Computed values

When Ti in an interstitial position in m-HfO₂ (charge -1, spin 1/2, about C1 symmetry, nucleus: Hf with 7 O at 2.10 to 2.28 Å and 1 Ti at 2.58 Å, 2.58 Å from the atom with the most spin) is calculated with DD-PBE0 on HSE06 geometries, the spin-up minus spin-down electron count in the atom's Voronoi cell is 0.226 electrons.
We ran scalar-relativistic r2SCAN on an isolated pair of neutral Ar and Pt atoms (lowest electronic state found, spin-unrestricted) and found that its twice the total spin projection (2S_z) at 1.3 Å is 0.00, its twice the total spin projection (2S_z) at 1.4 Å is 0.00, its twice the total spin projection (2S_z) at 1.5 Å is 0.00, its twice the total spin projection (2S_z) at 1.6 Å is 0.00, its twice the total spin projection (2S_z) at 1.8 Å is 0.00 and its twice the total spin projection (2S_z) at 2 Å is 0.00.
We ran DD-RSH-CAM on Zr-site Mn in monoclinic ZrO₂ (P2₁/c) (remark: less sure for a partly filled d or f shell; this method missed its lab check) and found that its E(1-/2-) - E_VBM is 2.91 eV and its E_CBM - E(1-/2-) is 3.37 eV.
When an In atom (with a share of the trapped electrons; neighbours O at 2.21, 2.21, 2.24 and 2.29 Å; nearest metal In at 3.14 Å; 1.76 Å from the defect) at an O vacancy (charge 0; the missing O was bonded to 3 In; nearest metals In at 1.8 Å, In at 1.9 Å, In at 2.3 Å, Ga at 3.2 Å and Zn at 3.6 Å) in amorphous InGaZnO4 of low density (4.75 g/cm³) is calculated with LAK on r2SCAN geometries (remark: such values missed their lab check, which had only other elements; a learned potential made the glass), the ¹¹⁵In NMR quadrupolar coupling parameter C_Q is -119 MHz and the EFG asymmetry parameter η is 0.28.
We ran ωB97M-V/C-PCM//B3LYP-D4 on the aqueous cleavage of the Si-N bond of Si(OH)3-NHSiF3 (a cluster model of silicon nitride) by HF (3 further explicit waters, etchant at 1 mol/L, associative path) (remark: this method missed its lab check) and found that its ΔG(separated reactants → reactant complex) at 25 °C is 19.8 kJ mol⁻¹, its free energy of TS1 with respect to the isolated reactants at 25 °C (Si–F formation with 2 H transfers) is 66.9 kJ mol⁻¹, its Gibbs energy change from the separated reactants to the first intermediate (adduct) at 25 °C is 30.2 kJ mol⁻¹, its Gibbs energy ΔG of transition state 2 (transfer of hydrogen) relative to the infinitely separated reactants at 25 °C is 48.1 kJ mol⁻¹, its Gibbs free energy change from the separated reactants to the second intermediate, an adduct, at 25 °C is 10.2 kJ mol⁻¹ and its Gibbs free energy change from the separated reactants to the product complex at 25 °C is -28.5 kJ mol⁻¹.
When bilayer GaS (parallel, AbbA BccB → AbbA CaaC sliding) (stacking notation starts at the bottom, capitals mark anions) is calculated with r2SCAN+rVV10 (remark: not checked against measurements; the shear stress is rough), the maximum lateral force per unit area during interlayer sliding is 292 MPa.
When Ga-site Re in wurtzite GaN (M_tot = 0 μ_B at q = +4, M_tot = 1 μ_B at q = +3) is calculated with HISS (remark: an unsure charge correction; such values missed their lab check), the free-to-bound emission linewidth at 0 K (electron capture in charge state +4) is 0.46 eV.
We ran r2SCAN+rVV10//rev-vdW-DF2 on the reaction Al(N(CH3)2)3* + TiCpCl3* → Al(N(CH3)2)3Cl* + TiCpCl2* on Al-terminated Al3Ti(110) (remark: the same calculation in rev-vdW-DF2 missed its lab check; may include the slab's own magnetism) and found that its E_a relative to separately adsorbed reactants is 1.10 eV.
When N-site Ge in wurtzite AlN (charge +1, spin 1, about Cs symmetry, nucleus: Al with 4 N at 1.86 to 1.93 Å, 4.71 Å from the atom with the most spin, mean of 2 alike) is calculated with PBEsol on HSE06 geometries, the spin-up minus spin-down electron count in the atom's Voronoi cell is 0.010 electrons.
When Fe on Si's site in Si2N2O (Cmc21) (in its lowest form at each charge) is calculated with DD-r2SCAN (remark: the supercell may bias an open shell's anisotropy; not checked against measurements), the P_min (q = 0), lowest principal value of the elastic dipole tensor P_ij (P > 0 for expansion) is 5.2 eV, the median of the three elastic dipole tensor eigenvalues for the defect with charge 0 (positive when the crystal tends to expand) is 8.6 eV and the maximum eigenvalue of the elastic dipole tensor P_ij for q = 0 (positive = expansive) is 11.0 eV.
When the etch step (*Si)Si(OH)3 + H2O2(g) → *Si(OH) + Si(OH)4(g) (H2O2 breaking the last Si-Si back bond; once the site has reacted with 2 H2O) on Si(100)-(2×1) passivated with one H per dimer atom (two per dimer) (cell area 1.18 nm²) is calculated with RPBE//r2SCAN+rVV10 (remark: r2SCAN+rVV10 missed its lab check on barriers; a lower path may exist), the reaction barrier with respect to the adsorbed reactant is 1.03 eV, the transition-state energy relative to the separated reactants is 0.91 eV and the E_a,rev (from the adsorbed products) is 6.12 eV.
When (tert-butylimido)tris(dimethylamido)tantalum adsorbed on bare W(110) (1.13 nm² cell) is calculated with rev-vdW-DF2//r2SCAN+rVV10 (remark: this method missed its lab check on desorption), the energy of molecular adsorption, with negative values meaning bound is -3.99 eV.
We ran ωB97M-V//ωB97X-D3(BJ) on Cl-atom loss on electron ionization of gaseous IrO₂Cl₂ (products: IrO₂Cl⁺ + Cl + 2 e⁻) (remark: not checked against measurements) and found that its thermodynamic threshold (T = 0 K) is 11.83 eV.
We ran r2SCAN+rVV10 on a (110) superlattice of rutile TiO2 and SiO2 (3 and 1 cation planes in turn, stress-free, space group Pmma) (remark: not checked against measurements; functionals give different space groups) and found that its relative contribution of O orbitals to the VB edge is 0.98, its CBM Ti fraction is 0.92 and its CBM O fraction is 0.06.
When the gas-phase dissociative ionization e⁻ + SnH3Et → SnH2Et + H⁺ + 2 e⁻ is calculated with CCSD(T)//ωB97X-D3(BJ) (remark: not checked against measurements), the thermodynamic threshold (T = 0 K) is 16.83 eV.
When the etch step (*Ge)2GeCl2 + Cl2(g) → (*Ge)GeCl3 + *GeCl (Cl2 breaking the Ge-Ge back bond; once the site has reacted with 1 Cl2) on Si₀.₅Ge₀.₅(100)-(2×1) with its dimer atoms each bearing one Cl (at a site where one Ge atom starts bonded to Cl at 2.14, Cl at 2.25, Ge at 2.43, Ge at 2.53 Å, 1.22 nm² cell) is calculated with HSE06-D3(BJ)//r2SCAN+rVV10 (remark: not checked against measurements; includes the strain of a crowded layer; one random arrangement of the alloy), the adsorption energy E_ads prior to reaction, with negative values for exothermic adsorption is -0.20 eV and the energy of the product relative to the separated reactants is -2.28 eV.
When CH₃F adsorbed on clean cubic TaN(100) (distorted) (non-dissociative adsorption, θ = 0.65 nm⁻²) is calculated with r2SCAN+rVV10 (remark: the thin slab distorts; the surface is metastable, as it has a lower form; at best metastable, as a reacted form is lower in r2SCAN+rVV10), the Bader net charge on the adsorbed molecule or its fragments is -0.02 e and the work function change upon adsorption is -0.46 eV.
When the dissociation of adsorbed MoO₂I into adsorbed MoOI and O on Mo(110) is calculated with r2SCAN+rVV10//rev-vdW-DF2 (remark: this method puts whole depositions too far uphill; a bond is so stretched that an adsorbate may be little more than its pieces), the ΔE_rxn (species adsorbed separately) is -0.45 eV.
We ran r²SCAN on a B–vacancy defect pair (B_Si–V_N) in beta-Si₃N₄ (lowest-energy structure taken separately for each charge) (remark: not checked against measurements) and found that its lowest eigenvalue of the elastic dipole tensor in charge state +2, with the Fermi level at the VBM (positive for lattice expansion) is -15.2 eV, its intermediate principal value of the elastic dipole tensor (positive = expansive) for charge state +2, Fermi level at the VBM is 2.8 eV and its P_1 in the +2 charge state for E_F = E_v (elastic dipole principal values ordered P_1 ≥ P_2 ≥ P_3, positive for dilatation of the crystal) is 10.2 eV.
When the gas-phase silylation TiCpCl3 + Si2H6 → Ti(SiH3)CpCl2 + SiH3Cl is calculated with ωB97X-D3(BJ), the first reactant's reacting Ti–Cl bond length is 2.21 angstrom, the Mayer bond order in reactant 1 of the Ti–Cl bond involved in the reaction is 1.14, the atomic charge of Ti in the first reactant from Hirshfeld population analysis is 0.35 e, the second-reactant Si-Si bond length for the bond that reacts is 2.33 angstrom, the order of the reacting silicon-silicon bond in the second reactant from Mayer analysis is 0.95 and the second reactant's Hirshfeld charge on the reaction-site silicon atom is 0.2 e.
When the gas-phase dissociative electron attachment e⁻ + SiH2(OSiMe3) → SiH2⁻ + OSiMe3 is calculated with ωB97M-V//ωB97X-D3(BJ) (remark: not checked against measurements), the thermodynamic threshold (T = 0 K) is 3.38 eV.
We ran LDA on antipolar orthorhombic Pbca ZrO₂ with a carbon cation fraction of 3.12% (unstressed, disorder represented by a single Zr₃₁CO₆₄ quasirandom cell) (remark: not checked against measurements) and found that its shortest pseudocubic lattice parameter is 4.996 angstrom, its intermediate pseudocubic lattice constant is 5.037 angstrom and its longest pseudocubic axis is 5.207 angstrom.
When the gas-phase dissociative ionization e⁻ + InMe2(tBu) → InMe2⁺ + tBu + 2 e⁻ is calculated with r2SCAN-D4//ωB97X-D3(BJ) (remark: not checked against measurements), the thermodynamic threshold (T = 0 K) is 7.75 eV.
We ran optB86b-vdW on r2SCAN geometries on Co on W's site in W2C (P-31m) (remark: not checked against measurements) and found that its dissolution energy of Co with elemental bulk Co and W as reference states is 0.71 eV.